Calculated properties

When CH3OH* → CH2OH* + H* on Mo(110) already carrying 7.1 × 10¹⁴ F adatoms/cm² (surface cell area 1.12 nm²) is calculated with harmonic transition-state theory on RPBE//rev-vdW-DF2 (remark: the layer rearranges into a higher form than its reference, and a lower one may exist; the barrier may be too high, as the path starts above the reactants' lowest state), the log10 of the reverse rate constant in s⁻¹ at 300 °C, per site at unit coverages is 7.2. We ran harmonic transition-state theory on RPBE//rev-vdW-DF2 on the reaction Si2Cl6* → SiCl2SiCl3* + Cl* on Si-terminated hexagonal MoSi2(10-11) and found that its log10 of the reverse rate constant in s⁻¹ at 300 °C, per site at unit coverages is 1.8 and its log10 of the probability of reaction per surface impingement from the gas at 300 °C is -18.3. We ran harmonic transition-state theory on optB88-vdW//rev-vdW-DF2 on the reaction Ru(dmbd)(CO)3* + O* → Ru(dmbd)(CO)2* + CO2* on Ru(0001) (dmbd: 2,3-dimethylbutadiene) (remark: the same calculation in rev-vdW-DF2 missed its lab check on barriers; only an estimate, as no saddle converged) and found that its log10 of the reverse rate constant in s⁻¹ at 300 °C, per site at unit coverages is 6.6. When the reaction Rh(Me-amd)(CO)2* → Rh(CH3NC(CH3)NCH2)(CO)2* + H* on Rh(111) (Me-amd: N,N'-dimethylacetamidinate) is calculated with harmonic transition-state theory on optB88-vdW//rev-vdW-DF2 (remark: the same calculation in rev-vdW-DF2 missed its lab check on barriers; a bond is so stretched that an adsorbate may be little more than its pieces; a ligand is bound by another atom than usual), the log10 of the reverse rate constant in s⁻¹ at 300 °C, per site at unit coverages is 7.2.